DFT results

crystal; system; theory; remark; thermochemical threshold energy at 0 K [eV]
the gas-phase dissociative ionization e⁻ + RuHF → RuF⁺ + H + 2 e⁻; -; CCSD(T)//ωB97X-D3(BJ); "not checked against measurements; a ground state's spin is unsure"; 11.00
gas-phase dissociative electron attachment e⁻ + SnEt → Sn + C2H5⁻; -; r2SCAN-D4//ωB97X-D3(BJ); "not checked against measurements; an atom's spin-orbit lowering may be too small"; 2.31
the gas-phase dissociative ionization e⁻ + Ru(CO)4(N2) → Ru(CO)4⁺ + N2 + 2 e⁻; -; r2SCAN-D4//ωB97X-D3(BJ); not checked against measurements; 8.15
dissociative (e,2e) reaction of gas-phase BF2(NH3) leading to neutral BF(NH3) and the F⁺ ion; -; B2GP-PLYP-D3(BJ)//ωB97X-D3(BJ); "not checked against measurements; a ligand is only loosely held, with no true bond"; 22.97
H atom elimination from AlH2(OSiH3) upon gas-phase electron capture to leave the AlH(OSiH3)⁻ anion; -; B2GP-PLYP-D3(BJ)//ωB97X-D3(BJ); not checked against measurements; 2.30
reaction GeF3(NH2)(g) + e⁻ → GeF3⁻(g) + NH2(g); -; ωB97M-V//ωB97X-D3(BJ); not checked against measurements; 0.01
gas-phase dissociative electron attachment e⁻ + Cu(NMe2)2 → Cu(NMe2)⁻ + NMe2; -; PBE0-D3(BJ)//ωB97X-D3(BJ); not checked against measurements; 1.78
gas-phase dissociative electron attachment e⁻ + Si(NMe2)(OMe) → Si(OMe) + NMe2⁻; -; CCSD(T)//ωB97X-D3(BJ); not checked against measurements; 3.50
gas-phase DI channel e⁻ + CoF(CO)3 → 2e⁻ + Co(CO)3⁺ + F; -; ωB97M-V//ωB97X-D3(BJ); "not checked against measurements; a ground state's spin is unsure"; 11.20
gas-phase dissociative ionization e⁻ + GaMe2(tBu) → GaMe(tBu) + CH3⁺ + 2 e⁻; -; B2GP-PLYP-D3(BJ)//ωB97X-D3(BJ); not checked against measurements; 12.90
gas-phase dissociative electron attachment e⁻ + TeMe(SH) → TeMe + SH⁻; -; CCSD(T)//ωB97X-D3(BJ); not checked against measurements; -0.08
gas-phase ion-pair formation e⁻ + Hacnac → CH3NHC(CH)CH3⁺ (rearranged) + CH3CO⁻ + e⁻; parent molecule: 4-methylamino-3-penten-2-one; CCSD(T)//ωB97X-D3(BJ); not checked against measurements; 8.82
gas-phase dissociative electron attachment e⁻ + HiPr-fmd → (CH3)2CHNCHNH + iPr⁻; parent molecule: N,N'-diisopropylformamidine; B2GP-PLYP-D3(BJ)//ωB97X-D3(BJ); not checked against measurements; 3.82
gas-phase dissociative ionization e⁻ + WO2Me2 → W(O)Me2⁺ + O + 2 e⁻; -; CCSD(T)//ωB97X-D3(BJ); "not checked against measurements; some of this molecule's thresholds have a large triples correction"; 15.10
the gas-phase dissociative ionization e⁻ + 1,3,5-C6H3F3 → C6H2F3 (SMILES Fc1[c]c(F)cc(F)c1) + H⁺ + 2 e⁻; parent molecule: 1,3,5-trifluorobenzene; PBE0-D3(BJ)//ωB97X-D3(BJ); -; 18.57
gas-phase dissociative ionization e⁻ + 4-CF3C6H4NH2 → C7H4F3 (SMILES FC(F)(F)c1cc[c]cc1) + NH2⁺ + 2 e⁻; parent molecule: 4-(trifluoromethyl)aniline; r2SCAN-D4//ωB97X-D3(BJ); -; 15.37